First-principles data

When Ga on Ru's site at the top of the slip by [001] on (110) in RuAl (space group Pm-3m) is calculated with DFT-r2SCAN (remark: this method probably overstates the magnetism), the Bader charge of Ga at the site nearest the fault plane is -0.45 e, the nearest-neighbour distance of Ga at the site closest to the fault plane is 2.637 Å, the Bader charge on Ga in the bulk-like region far from the fault is -0.48 e and the shortest interatomic distance to Ga at a site far from the fault is 2.71 Å. We ran DD-PBE0 + transition-state theory with r2SCAN prefactors on missing oxygen atom in amorphous In-Ga-Zn oxide with In, Ga and Zn in the atomic ratio 1:3:6 (independent structural model 5 with 154 atoms) (remark: a learned potential made the glass; not checked against measurements) and found that its log10(D [cm²/s]) (q = +2, T = 100 °C) is -23.1, its log10(D [cm²/s]) (q = +2, T = 200 °C) is -18.5, its log10(D [cm²/s]) (q = +2, T = 300 °C) is -15.4 and its log10(D [cm²/s]) (q = +2, T = 400 °C) is -13.3. We ran r2SCAN+rVV10 on a CuInP2S6-type monolayer of CuInP2Se6 in its polar form (the polar form is taken with its dipole pointing up, doped by two symmetric gates, carriers at 300 K, atoms held fixed) (remark: not checked against measurements; rough if the carriers fill a light pocket) and found that its E_F − E_V at p = 10×10¹³ cm⁻² is -100 meV, its E_F − E_V at p = 3×10¹³ cm⁻² is -39 meV, its E_F − E_V at p = 1×10¹³ cm⁻² is 0 meV, its μ − E_CBM at an areal electron density of 1×10¹³ cm⁻² is 120 meV and its μ − E_CBM at an areal electron density of 3×10¹³ cm⁻² is 318 meV. We ran transition-state theory on optB88-vdW//r2SCAN+rVV10 on the reaction O-H* + Ru(EtCp)2 → O-Ru(EtCp)* + EtCpH (Ru(EtCp)2 = bis(ethylcyclopentadienyl)ruthenium) on hydroxylated monoclinic ZrO2(-111), with 4.5 bridging OH per nm² (1.33 nm² cell, gas at 10 Pa) (remark: r2SCAN+rVV10 missed its lab check on sticking probabilities; an upper limit) and found that its log10(r_net / s⁻¹) per site at 150 °C, competing reactions neglected is -8.5, its log10(r_net / s⁻¹) per site at 250 °C, competing reactions neglected is -7.2, its log10(r_net / s⁻¹) per site at 350 °C, competing reactions neglected is -6.3 and its log10(r_net / s⁻¹) per site at 450 °C, competing reactions neglected is -5.7. We ran transition-state theory on r2SCAN+rVV10 on (1-ethyl-1,4-cyclohexadiene)(ethylbenzene)ruthenium adsorbed on a full inhibitor layer of butanethiol (bound by BuSH → C4H9S* + ½ H2; 5.7 per nm²), less one molecule per cell, on bare Ru(0001) (1.57 nm² cell) (remark: not checked against measurements; with estimated vibrations) and found that its Arrhenius activation energy for molecular desorption (250 °C) is 0.69 eV, its log10 of the pre-exponential factor for molecular desorption in s⁻¹ at 250 °C is 19.1, its log10 of the rate constant for non-dissociative desorption in s⁻¹ at 150 °C is 10.8 and its log10 of the rate constant for non-dissociative desorption in s⁻¹ at 250 °C is 12.4. When the gas-phase dissociative ionization e⁻ + In(allyl)3 → In(allyl)2⁺ + allyl + 2 e⁻ is calculated with B2GP-PLYP-D3(BJ)//ωB97X-D3(BJ) (remark: not checked against measurements), the minimum energy thermochemically required for the reaction at 0 K is 7.87 eV. We ran DFT-r2SCAN on a Ga atom (bonded to 4 O; 3.24 Å from the defect) at interstitial H (charge +1; as a hydroxyl; nearest metals Ga at 2.4 Å, Ga at 2.5 Å, Zn at 2.7 Å, Ga at 3.0 Å and Ga at 3.1 Å) in amorphous InGaZnO4 (remark: such values missed their lab check; a learned potential made the glass) and found that its ⁷¹Ga C_Q is 10.4 MHz and its η_Q is 0.24. When the etch step (*Si)2(*SiH)SiH + H2O(g) + H2O(g) → (*Si)2(*SiH)Si(OH) + H2(g) + H2O(g) (H2O replacing H, with a second H2O as the proton's relay) on Si(100) 2×1 with both atoms of every dimer bearing one H (surface area of 1.18 nm² per cell) is calculated with ωB97M-V//r2SCAN+rVV10 (remark: not checked against measurements), the combined adsorption energy of the two reactant molecules before reaction (negative = exothermic) is -0.68 eV, the ΔE_r from isolated reactants to desorbed products is -0.53 eV, the ΔE from separated reactants to adsorbed products, prior to desorption is -1.05 eV and the desorption energy of the two gaseous products together is 0.52 eV. When the surface reaction CH3N(CH2)CH2CN(CH)CH3_ads → CH3N(CH)CH2CN(CH)CH3_ads + H_ads on CoAl(110), Al/Co termination is calculated with rev-vdW-DF2 (remark: not checked against measurements), the reaction energy at infinite separation of the adsorbed species is -0.11 eV. When interstitial O in amorphous In-Ga-Zn oxide (In:Ga:Zn = 3:1:1) (mean over sites) is calculated with HSE06 (relaxed in HSE06) (remark: a learned potential made the glass; not checked against measurements, and a related check on crystals missed), the effective correlation energy U is -0.82 eV. When the gas-phase dissociation SnCl2(SMe2)⁻ (in loosely held pieces) → SnCl(SMe2) + Cl⁻ is calculated with ωB97M-V//ωB97X-D3(BJ) (remark: not checked against measurements), the dissociation energy D_0 is 1.57 eV. When the Co_Hf defect in monoclinic hafnia (net spin moment: 4 μB for charge -1, 3 μB for charge -2) is calculated with DFT-HSE06 (remark: such values missed their lab check), the full width at half maximum of the emission band at 0 K for electron capture at charge -1 is 0.55 eV. When the asymmetric 26.5° grain boundary (7 -12 4)/(-13 -6 2) (Σ19) in fluorite CoSi2 is calculated with PBEsol + Landauer transport (remark: the same calculation in r2SCAN missed its lab check on pure metals' clean boundaries; a form of nearly equal energy has another resistance), the areal resistance is 1.78 fΩ m², the average reflection probability R for electrons incident from the (7 -12 4) grain is 59.2 %, the average reflection probability R for electrons incident from the (-13 -6 2) grain is 59.0 % and the G/A (Landauer) is 0.3328 ×10¹⁵ S/m². We ran B2GP-PLYP-D3(BJ)//ωB97X-D3(BJ) on the gas-phase dissociative electron attachment e⁻ + Hhfac → CF3C(O)CHC(CF2)OH⁻ + F (parent molecule: hexafluoroacetylacetone (enol)) (remark: not checked against measurements) and found that its minimum energy thermochemically required for the reaction at 0 K is 1.98 eV. We ran PBEsol ΔSCF on r2SCAN geometries on the C_Si-Ge_Si associate in alpha-quartz silicon dioxide (space group #154) (charge 0, atom: Ge with 4 O at 1.74 to 1.77 Å, part of the defect) (remark: such values missed their lab check) and found that its ΔE_B(Ge 2p) relative to Ge_Si (q = 0) is 0.13 eV. When the reaction GeH4(g) + H* → GeH3* + H2(g) (exchange with a surface group; the molecule's Ge atom gives one of its own H atoms to the leaving group, and takes the surface's) at a surface Ge atom next to Si on Si(001)-(2×1)-H surface (A = 2.36 nm² per surface cell) is calculated with transition-state theory on r2SCAN+rVV10 (remark: not checked against measurements), the log10 of the rate in s⁻¹ per unoccupied site for gas-phase reactant at 1 Torr crossing the barrier at 400 °C is -9.4, the log10 of the rate in s⁻¹ per unoccupied site for gas-phase reactant at 1 Torr crossing the barrier at 600 °C is -6.0, the log10 of the rate in s⁻¹ per unoccupied site for gas-phase reactant at 1 Torr crossing the barrier at 800 °C is -3.8 and the log10 of the rate in s⁻¹ per unoccupied site for gas-phase reactant at 1 Torr crossing the barrier at 1000 °C is -2.3.